First-principles data

HfCr2N (Immm) by DFT (r2SCAN) -> ρ 9.124 g/cc, ⟨dNN⟩ 2.014 Å, unit-cell edge length a 4.255 Å, unit-cell edge length b 5.896 Å, unit cell dimension c 8.604 Å